First-principles data

Q: What does rev-vdW-DF2//r2SCAN+rVV10 give for the reaction [I]* + HfCp(NMe2)3 → NMe2* + [I]Hf(C5H5)(NMe2)2 (HfCp(NMe2)3 = (cyclopentadienyl)tris(dimethylamido)hafnium) at a full inhibitor layer of iodoethane (bound by EtI → C2H5* + I*; 1.7 per nm²), less one molecule per cell, on amorphous HfO2 with 6.7 OH/nm² (1.19 nm² periodic slab model) (remark: not checked against measurements; in the adsorbed product the ligand only bridges to the surface; one patch of a glass that a learned potential made)?
A: The reaction energy before product desorption, relative to the separated reactants is 0.07 eV.

Task: estimate the rev-vdW-DF2 result for the reaction Mo(C2H5)* → Mo* + C2H5* on Mo(110) (remark: this method puts whole depositions too far uphill).
Answer: ΔE_rxn (species adsorbed separately) -0.36 eV

Task: estimate the r2SCAN+rVV10//rev-vdW-DF2 result for the reaction Rh(cyclo[CCH2CH2CHCHCH2CH2CH])(EtCp)* → Rh(EtCp)* + cyclo[CCH2CH2CHCHCH2CH2CH]* on Rh(211) (remark: this method puts whole depositions too far uphill; the slab's lower magnetic state isn't used).
Answer: ΔE_rxn (species adsorbed separately) -1.64 eV

Task: estimate the rev-vdW-DF2 result for the reaction HI* → H* + I* on Mo/N-terminated β-Mo2N(001) (remark: not checked against measurements).
Answer: ΔE_rxn (species adsorbed separately) -2.35 eV

Q: What does optB88-vdW//rev-vdW-DF2 give for the reaction PtCl2(CO)2* + SiCl3* → PtCl(CO)2* + SiCl4* on Si-terminated PtSi(011) (axes b < a < c) (remark: this method puts whole depositions too far uphill; a pose with a barely broken bond is lower; a bond is so stretched that an adsorbate may be little more than its pieces)?
A: The ΔE_rxn (species adsorbed separately) is 0.20 eV.

Q: What does ωB97M-V//r2SCAN+rVV10 give for the reaction O-H* + Ru(cymene)(chd) → O-Ru(chd)(cymene·H)* (Ru(cymene)(chd) = (1,3-cyclohexadiene)(p-cymene)ruthenium) on amorphous SiO2 with 4.1 OH per nm² (1.45 nm² cell) (remark: not checked against measurements; one patch of a glass that a learned potential made; the reference surface relaxed to a lower form; the slab has a lower form)?
A: The energy change from isolated reactants to adsorbed products, surface annealed is -0.93 eV.

Q: What does rev-vdW-DF2//r2SCAN+rVV10 give for the reaction Ru(EtCp)(NC4H4) → C11H12NRu* + H* (by C-H scission; Ru(EtCp)(NC4H4) = (ethylcyclopentadienyl)(pyrrolyl)ruthenium) on pristine Cu(111) (0.88 nm² periodic slab model) (remark: not checked against measurements)?
A: The energy change from isolated reactants to adsorbed products, surface annealed is -0.81 eV.

Q: What does optB88-vdW//rev-vdW-DF2 give for the dissociation of adsorbed Ir(CH2CHCH2)(CO)3 into adsorbed Ir(CH2CCH2)(CO)3 and H on Ir(211) (remark: this method puts whole depositions too far uphill)?
A: The ΔE_rxn (species adsorbed separately) is -1.11 eV.

Q: What does rev-vdW-DF2 give for the reaction dmap* + H2O* → Hdmap* + OH* on Ni(111) (Hdmap: 1-dimethylamino-2-propanol, dmap: 1-dimethylamino-2-propoxide) (remark: not checked against measurements)?
A: The ΔE_rxn (species adsorbed separately) is 0.37 eV.

Q: What does rev-vdW-DF2 give for bond scission in Ta(NH3)I* to give TaI* and NH3* on the N-terminated ε-TaN(10-11) slab (remark: this method puts whole depositions too far uphill)?
A: The ΔE_rxn (species adsorbed separately) is -0.27 eV.

Task: estimate the RPBE//r2SCAN+rVV10 result for the ligand transfer F* + SiCl4 → Cl* + SiFCl3, which hands Cl to a top Ga atom (originally bonded to 3 F and 2 O) on fluorinated β-Ga2O3(010), θ(F) = 11.6 nm⁻² (in-plane supercell area: 1.37 nm2) (remark: not checked against measurements; the ligand ends on another atom; the surface is metastable, as it has a lower form).
Answer: reaction energy from the separated reactants to the separated products -0.67 eV

Task: estimate the r2SCAN+rVV10 result for the reaction N-H* + HfCl4 → N-HfCl3* + HCl at a full inhibitor layer of trichloro(propyl)silane (bound by Si(nPr)Cl3 + H* → SiC3H7Cl2* + HCl; 2.6 per nm²), less one molecule per cell, on NH2/NH-terminated amorphous Si3N4 (4.3 NH2/nm², 4.3 NH/nm²) (1.16 nm² periodic slab model) (remark: not checked against measurements; its edge-sharing tetrahedra may be unusually reactive; one patch of a glass that a learned potential made; the slab has a lower form).
Answer: reaction energy from the separated reactants to the separated products 0.87 eV

Task: estimate the RPBE//rev-vdW-DF2 result for the reaction Ru(C2H5)Cp(CO)* → Ru(C2H5)(Cp)* + CO* on Ru(0001) (remark: this method puts whole depositions too far uphill).
Answer: ΔE_rxn (species adsorbed separately) -0.39 eV

Task: estimate the RPBE//rev-vdW-DF2 result for SiClN(CH3)2* → N(CH3)2* + SiCl* on the Si-terminated C49-TiSi2(021) surface (a < c < b) (remark: not checked against measurements).
Answer: ΔE_rxn (species adsorbed separately) -0.30 eV

Task: estimate the optB88-vdW//rev-vdW-DF2 result for the reaction SiFN(CH3)2* → N(CH3)2* + SiF* on Ru/Si-terminated CsCl-type RuSi(110) (remark: not checked against measurements).
Answer: ΔE_rxn (species adsorbed separately) 0.94 eV

Q: What does rev-vdW-DF2 give for cleavage of hydrogen from surface-bound C2H2, with CHC and H both staying adsorbed, on tetragonal MoSi2(112) terminated by silicon (remark: not checked against measurements)?
A: The ΔE_rxn (species adsorbed separately) is -0.24 eV.

Q: What does RPBE//rev-vdW-DF2 give for SiCl3N(CH3)2* → SiCl2N(CH3)2* + Cl* on Co/Si-terminated CoSi(100) (remark: not checked against measurements; an adsorbed state has a lower form, perhaps behind a barrier)?
A: The ΔE_rxn (species adsorbed separately) is -1.09 eV.

Task: estimate the rev-vdW-DF2//r2SCAN+rVV10 result for the reaction O-H* + O-ZrCl3* → (O)2ZrCl2* + HCl (later ligand exchange; following O-H* + ZrCl4 → O-ZrCl3* + HCl; the grafted Zr is bonded to one O and two OH of the surface) on hydroxylated α-Al2O3(0001), with 15.3 bridging OH per nm² (1.37 nm² cell) (remark: not checked against measurements; other bonds change too).
Answer: reaction energy with products at infinite separation 1.87 eV, E_rxn, adsorbed final state, no desorption 1.13 eV and desorption energy E_des (gaseous product) 0.73 eV

Task: estimate the optB88-vdW//rev-vdW-DF2 result for the surface reaction TiF4* + AlH3* → AlH3F* + TiF3* on the Al-terminated γ-TiAl(110) surface (remark: this method puts whole depositions too far uphill; a bond is so stretched that an adsorbate may be little more than its pieces).
Answer: ΔE_rxn (species adsorbed separately) 0.11 eV

Task: estimate the rev-vdW-DF2 result for the reaction Rh(CH2CHCH)* → Rh* + CH2CHCH* on Si-terminated MnP-type RhSi(011) (axes b < a < c) (remark: this method puts whole depositions too far uphill).
Answer: ΔE_rxn (species adsorbed separately) 0.28 eV

Task: estimate the r2SCAN+rVV10 result for the reaction Si-H + HF → Si-F + H2 of one molecule with one Si-H bond in non-crystalline SiCN hydrogenated to 21 at.% H (cell formula Si46N32C26H28) (at one 1.49 Å bond picked as typical, with the attacked Si bonded to H at 1.49, N at 1.80, C at 1.88 and C at 1.96 Å, and the leaving H to 1 Si) (remark: this method missed its lab check on reaction energies; the glass is a bond-switching model; this glass's gap and easiest reactions may be those of defects).
Answer: reaction energy ΔE (from the isolated molecule and bare glass, byproduct released as gas, negative if favorable) -1.54 eV

Q: What does RPBE//r2SCAN+rVV10 give for the ligand transfer O* + SF4 → O-SF3* + F*, which hands F to a top Ti atom (originally bonded to 5 O) on bare anatase TiO2(101) surface (in-plane supercell area: 1.55 nm2) (remark: not checked against measurements)?
A: The reaction energy with the separated reactants as the zero of energy is -0.18 eV and the energy change of reaction from isolated reactants to product, best site found is -0.18 eV.

Task: estimate the rev-vdW-DF2//r2SCAN+rVV10 result for the reaction O-H* + O-ZnEt* → (O)2Zn* + C2H6 (later ligand exchange; following O-H* + ZnEt2 → O-ZnEt* + C2H6; the grafted Zn is bonded to one O and one OH of the surface) on hydroxylated bixbyite In2O3(111), with 3.4 bridging OH per nm² (1.78 nm² cell) (remark: not checked against measurements; may be largely strain).
Answer: reaction energy with products at infinite separation 1.22 eV, E_rxn, adsorbed final state, no desorption 1.03 eV and desorption energy E_des (gaseous product) 0.19 eV

Q: What does r2SCAN on r2SCAN+rVV10 geometries give for the reaction Si-C + H2O → Si-OH + H-C of one molecule with one Si-C bond in non-crystalline SiCN hydrogenated to 39 at.% H (cell formula Si36N22C28H54) (one typical bond, r = 1.9 Å, θ(Si–C–X) = 104°/110°/121°, nearest neighbors of attacked Si: 1 N and 3 C, of leaving C: 1 H and 3 Si) (remark: the same calculation in r2SCAN+rVV10 missed its lab check on reaction energies; the glass is a bond-switching model)?
A: The ΔE_rxn (vs. free molecule + empty glass, negative = favourable) is 1.25 eV.